GaN(10-10) surface with each top-layer Ga capped by one NH2 and each top-layer N by one H, gain peak (mostly the symmetric N-H stretch of weakly hydrogen-bonded NH2 bonded to Ga and Hf) in the infrared difference spectrum (after less before, reacting groups only, field normal to the surface, 20 cm-1 line width) of the step N-H* + HfCl4 → N-HfCl3* + HCl, 1.0 nm² cell
functional: r2SCAN+rVV10
remark: not checked against measurements; the product may have lower forms
IR intensity gain per cell, expressed as a single line of equal peak height: 1.2 km/mol

a-InGaZnO4 surface at a coverage of 6.9 OH/nm², gain peak (mostly the O-H stretch of hydrogen-bonded OH bonded to two Zn) in the infrared difference spectrum (after less before, reacting groups only, field normal to the surface, 20 cm-1 line width) of the step O-HfCl3* + H2O → O-HfCl2(OH)* + HCl (earlier: HfCl4 binds at O-H and loses Cl as HCl), 1.2 nm² cell
functional: r2SCAN+rVV10
remark: not checked against measurements; one small patch, and a learned potential made the glass; other bonds also changed, which the equation doesn't show; the product may have lower forms
IR intensity gain per cell, expressed as a single line of equal peak height: 29 km/mol

Si(001)-(2×1) surface terminated with hydrogen except at the reaction site, gain peak (mostly the Ge-H stretch of GeH bonded to three Si) in the infrared difference spectrum (after less before, reacting groups only, field normal to the surface, 20 cm-1 line width) of the step H2O(g) → OH* + H* (at the two atoms of one dimer (bare Si and bare Ge)), 2.4 nm² cell
functional: r2SCAN+rVV10
remark: not checked against measurements; the product may have lower forms
IR intensity gain per cell, expressed as a single line of equal peak height: 25 km/mol

α-cristobalite SiO2(101) slab bearing 4.9 single silanols (≡Si-OH) per square nanometer of surface, gain peak (mostly the symmetric C-H stretch of CH3 bonded to N) in the infrared difference spectrum (after less before, reacting groups only, field normal to the surface, 20 cm-1 line width) of the step O-H* + Mo(NMe2)4 → O-Mo(NMe2)3* + HNMe2, 1.6 nm² cell
functional: r2SCAN+rVV10
remark: not checked against measurements; the product may have lower forms
IR intensity gain per cell, expressed as a single line of equal peak height: 240 km/mol

β-Si3N4(0001) with 6.0 NH2 and 6.0 NH per nm², gain peak (mostly the symmetric N-H stretch of weakly hydrogen-bonded NH2 bonded to Si; the higher in wavenumber of 2 such) in the infrared difference spectrum (after less before, reacting groups only, field normal to the surface, 20 cm-1 line width) of the step N-H* + Mo(NtBu)2(NMe2)2 → N-Mo(NtBu)2(NMe2)* + HNMe2, 1.5 nm² cell
functional: r2SCAN+rVV10
remark: not checked against measurements; the product may have lower forms
IR intensity gain per cell, expressed as a single line of equal peak height: 12 km/mol

Ru(0001) (clean), gain peak (mostly the C-O stretch of O bonded to C and Ru; the lower in wavenumber of 2 such) in the infrared difference spectrum (after less before, reacting groups only, field normal to the surface, 20 cm-1 line width) of the step W(CO)6 → W(CO)5* + CO*, 1.0 nm² cell
functional: r2SCAN+rVV10
remark: not checked against measurements; the product may have lower forms
IR intensity gain per cell, expressed as a single line of equal peak height: 2.8 km/mol

Mo(110) (clean), gain peak (mostly the C-H stretch of CH3 bonded to two Mo and Pt) in the infrared difference spectrum (after less before, reacting groups only, field normal to the surface, 20 cm-1 line width) of the step Pt(MeCp)Me3 → Pt(MeCp)Me2* + Me*, 1.1 nm² cell
functional: r2SCAN+rVV10
remark: not checked against measurements; other bonds also changed, which the equation doesn't show; the product may have lower forms
IR intensity gain per cell, expressed as a single line of equal peak height: 1.1 km/mol